First-principles data

Calculations on tetragonal BaIn4Bi2 in P42/mnm, #136 with DFT (LDA) yield a density of electronic states g(E) within roughly 0.4 eV on either side of the Fermi level of 0.489 states/eV per atom.
With HSEsol, we obtain for a (100) slab of BaInP (ca. 8 Å thick, in the ordered crystal's own setting, outermost Ba sites occupied by Sr) a calculated band gap Eg of 0.00 eV.
With rev-vdW-DF2, we obtain for Sn3O4 in P21/c an average electron effective mass of 0.58 m0.
Calculations on Co21Ni2Pt in Immm with SevenNet-l3i5 (machine-learned potential) yield a bulk modulus B of 148 GPa.
With DFT-HSE06, we obtain for the (100) surface of SrRh2Sn2 in P4/nmm (4.5 Å film) a work function Φ of 3.58 eV.
Calculations on BaCaAg2Zn2 in P-3m1 with SevenNet-l3i5 (machine-learned potential) yield a min. optical phonon freq. at Γ (imag. as negative) of 48.85 1/cm.
With DFT-PBEsol, we obtain for the tetragonal Hf2Au3Cu(110) surface in P4mm, #99 (film 4.9 angstroms in thickness) a work function Φ of 4.49 eV.
Calculations on monoclinic Ag2CdSiS3Se in Cm, #8 with DFT (LDA) yield a calculated maximum gap around the Fermi energy of 0.771 eV and a calculated electronic gap between occupied and empty levels of 0.771 eV.
Calculations on a neutral Al-on-Hf antisite in HfCu2Al in P63/mmc (32-atom cell) with HSE12s yield a density of electronic states g(E) within roughly 0.4 eV on either side of the Fermi level of 0.311 states/eV per atom.
With DFT (LDA), we obtain for the monoclinic Ag3Al(100) surface in C2/m, #12 (film 4.0 angstroms in thickness) (remark: doubtful: it includes the strain energy of another functional's geometry) a surface energy per unit area of 1.29 J/m².
With DFT-HSE06, we obtain for a neutral Al vacancy (site 2 of 10) in AgAl5 in P3m1 (48-atom cell, Al-rich) (remark: doubtful: it includes the strain energy of another functional's geometry) a defect formation energy of 0.37 eV.
Calculations on tetragonal YSc2Ir3 in P4/mmm, #123 with DFT-r2SCAN yield a mean atomic volume of 17.7 Å3/atom.